diamond cubic elemental silicon [Fd-3m], Sb on a lattice site paired with the N interstitial, total spin moment of 0 μB in the +2 charge state and 1 μB in the +1 charge state by DD-r²SCAN -> configuration-coordinate difference ΔQ between the q = +2 and q = +1 equilibrium geometries 1.76 amu^½ Å, largest shift in atomic position between the relaxed +2 and +1 charge states 0.30 angstrom
4H-carborundum, Tc-on-Si substitution, Si_h site, net magnetic moment 1 μB when the charge is 0 and 0 μB when it is -1 by HSE06 -> configuration-coordinate difference ΔQ between the q = 0 and q = -1 equilibrium geometries 0.62 amu^½ Å, largest shift in atomic position between the relaxed 0 and -1 charge states 0.06 angstrom
α-quartz silicon(IV) oxide [P3_221], oxygen–silicon divacancy, total spin moment of 1 μB in the -1 charge state and 0 μB in the -2 charge state by HISS (remark: it has rearranged away from the named sites) -> configuration-coordinate difference ΔQ between the q = -1 and q = -2 equilibrium geometries 2.69 amu^½ Å, largest shift in atomic position between the relaxed -1 and -2 charge states 0.33 angstrom
HfSiO4 [I41/amd], vacancy of Si, net spin 4 μB at charge +2 and 3 μB at charge +1, in a metastable form at charge +1 by HSE06 (remark: the same atoms are lower as another defect) -> configuration-coordinate difference ΔQ between the q = +2 and q = +1 equilibrium geometries 2.83 amu^½ Å, largest shift in atomic position between the relaxed +2 and +1 charge states 0.15 angstrom
monoclinic hafnium(IV) oxide, Na-on-Hf substitution, total spin moment of 1 μB in the -2 charge state and 0 μB in the -3 charge state by HISS (remark: one charge is never the lowest (negative U)) -> configuration-coordinate difference ΔQ between the q = -2 and q = -3 equilibrium geometries 3.54 amu^½ Å, largest shift in atomic position between the relaxed -2 and -3 charge states 0.25 angstrom
wurtzite GaN [P63mc], Sn on Ga's site next to a vacancy of Ga, net spin 1 μB at charge -1 and 0 μB at charge -2 by r2SCAN -> configuration-coordinate difference ΔQ between the q = -1 and q = -2 equilibrium geometries 1.42 amu^½ Å, largest shift in atomic position between the relaxed -1 and -2 charge states 0.09 angstrom
diamond-cubic Ge [Fd-3m], vacancy of Ge next to interstitial F, net spin 0 μB at charge +1 and 1 μB at charge 0 by r2SCAN (remark: one charge would lose its carrier to a band) -> configuration-coordinate difference ΔQ between the q = +1 and q = 0 equilibrium geometries 3.23 amu^½ Å, largest shift in atomic position between the relaxed +1 and 0 charge states 0.30 angstrom
β-trisilicon tetranitride, Si self-interstitial, total magnetization (μB): 1 for q = -3, 0 for q = -4, metastable minimum for q = -3 by r2SCAN (remark: an unsure charge correction) -> configuration-coordinate difference ΔQ between the q = -3 and q = -4 equilibrium geometries 1.83 amu^½ Å, largest shift in atomic position between the relaxed -3 and -4 charge states 0.19 angstrom
zincblende gallium monoarsenide, Pt-on-Ga substitution, total spin moment of 0 μB in the -1 charge state and 1 μB in the -2 charge state by HISS (remark: the spin is unsure) -> configuration-coordinate difference ΔQ between the q = -1 and q = -2 equilibrium geometries 5.37 amu^½ Å, largest shift in atomic position between the relaxed -1 and -2 charge states 0.21 angstrom
β-gallium sesquioxide [C2/m], W-on-Ga substitution, Ga sublattice position coordinated by 6 O atoms, mean separation 2.00 Å, total spin magnetization 1 μB (charge state +2), 2 μB (charge state +1) by r2SCAN -> configuration-coordinate difference ΔQ between the q = +2 and q = +1 equilibrium geometries 1.67 amu^½ Å, largest shift in atomic position between the relaxed +2 and +1 charge states 0.12 angstrom
alpha-Al2O3 [R-3c], Br on O's site, net spin 1 μB at charge 0 and 0 μB at charge -1 by HISS (remark: one charge is never the lowest (negative U)) -> configuration-coordinate difference ΔQ between the q = 0 and q = -1 equilibrium geometries 2.16 amu^½ Å, largest shift in atomic position between the relaxed 0 and -1 charge states 0.24 angstrom
InGaZnO4 [P2/m], N on O's site, with its cations ordered, on the O site with 2 Ga + 2 Zn neighbours at a mean 1.99 Å, net spin 1 μB at charge +2 and 2 μB at charge +1, in a metastable form at charge +1 by DD-r²SCAN (remark: one charge is never the lowest (negative U)) -> configuration-coordinate difference ΔQ between the q = +2 and q = +1 equilibrium geometries 3.79 amu^½ Å, largest shift in atomic position between the relaxed +2 and +1 charge states 0.20 angstrom
O vacancy close to the Si(001)/Si2N2O interface, d = 1.8 Å from interface 2 into a-Si2N2O, local coordination 2 × Si by HSE06 (remark: one site in one model; a lower state of another sort isn't counted; this method missed its lab check) -> configuration-coordinate difference ΔQ between the +2 and +1 charge states 3.2 amu^½ Å
wurtzite aluminium nitride, Zn-on-Al substitution, total spin moment of 1 μB in the 0 charge state and 0 μB in the -1 charge state by HISS -> configuration-coordinate difference ΔQ between the q = 0 and q = -1 equilibrium geometries 2.06 amu^½ Å, largest shift in atomic position between the relaxed 0 and -1 charge states 0.23 angstrom
monoclinic zirconium(IV) oxide [P2_1/c], In-on-Zr substitution, total spin moment of 1 μB in the 0 charge state and 0 μB in the -1 charge state by r2SCAN (remark: the same atoms are lower as another defect; depends on the cell's size) -> configuration-coordinate difference ΔQ between the q = 0 and q = -1 equilibrium geometries 0.52 amu^½ Å, largest shift in atomic position between the relaxed 0 and -1 charge states 0.02 angstrom
C [Fd-3m], Cu on C's site, net spin 2 μB at charge -1 and 1 μB at charge -2 by r2SCAN -> configuration-coordinate difference ΔQ between the q = -1 and q = -2 equilibrium geometries 0.73 amu^½ Å, largest shift in atomic position between the relaxed -1 and -2 charge states 0.07 angstrom